free-standing HfO2 slab (parent phase: monoclinic P21/c, orientation: (-111), cation layers: 6), 1 Si (on Hf) per 87 Å² 2×1 cell, clean faces, dopants at the film centre; r2SCAN+rVV10 (remark: not checked against measurements); mean change on doping in the bond vectors of cation layer 1 (counted from the surface, mean of both faces): 0.04 Å; mean change on doping in the bond vectors of cation layer 2 (counted from the surface, mean of both faces): 0.07 Å; mean change on doping in the bond vectors of cation layer 3 (counted from the surface, mean of both faces): 0.14 Å
freestanding (001)-oriented Hf0.5Zr0.5O2 thin film 6 cation layers thick, cut from the ferroelectric orthorhombic Pca2_1 phase, polarization along c, alternating Hf and Zr planes, 1×2 surface cell, 2 × (OH⁻ on +P, H⁺ on −P), 2 Gd on Hf sites and 1 O vacancy per 53 Å² cell, dopants in the surface cation layer on the +P side; r2SCAN+rVV10 (remark: not checked against measurements; includes a lasting rearrangement of the host); mean change on doping in the bond vectors of cation layer 1 (counted from the polarization's positive face): 0.53 Å; mean change on doping in the bond vectors of cation layer 2 (counted from the polarization's positive face): 0.22 Å; mean change on doping in the bond vectors of cation layer 3 (counted from the polarization's positive face): 0.06 Å; mean change on doping in the bond vectors of cation layer 4 (counted from the polarization's positive face): 0.02 Å; mean change on doping in the bond vectors of cation layer 5 (counted from the polarization's positive face): 0.01 Å; mean change on doping in the bond vectors of cation layer 6 (counted from the polarization's positive face): 0.00 Å
a free-standing (111) film of 6 cation layers cut from monoclinic (P21/c) ZrO2, bare, doped with 1 Ge for Zr per 49 Å² cell, dopants in the second cation layer; r2SCAN+rVV10 (remark: not checked against measurements); mean change on doping in the bond vectors of cation layer 1 (counted from the face near the dopants): 0.17 Å; mean change on doping in the bond vectors of cation layer 2 (counted from the face near the dopants): 0.23 Å; mean change on doping in the bond vectors of cation layer 3 (counted from the face near the dopants): 0.10 Å; mean change on doping in the bond vectors of cation layer 4 (counted from the face near the dopants): 0.04 Å; mean change on doping in the bond vectors of cation layer 5 (counted from the face near the dopants): 0.02 Å; mean change on doping in the bond vectors of cation layer 6 (counted from the face near the dopants): 0.01 Å
slab model of the tetragonal ZrO2 (101) surface (P42/nmc, free-standing, 6 cation layers), surface co-doped with 1 Ta for Zr and 1 N for O per 45 Å² cell (outermost cation layer), clean, cell for indices 3.6 × 3.6 × 5.2 Å; r2SCAN+rVV10 (remark: not checked against measurements); mean change on doping in the bond vectors of cation layer 1 (counted from the face near the dopants): 0.23 Å; mean change on doping in the bond vectors of cation layer 2 (counted from the face near the dopants): 0.13 Å; mean change on doping in the bond vectors of cation layer 3 (counted from the face near the dopants): 0.03 Å; mean change on doping in the bond vectors of cation layer 4 (counted from the face near the dopants): 0.01 Å; mean change on doping in the bond vectors of cation layer 5 (counted from the face near the dopants): 0.01 Å; mean change on doping in the bond vectors of cation layer 6 (counted from the face near the dopants): 0.02 Å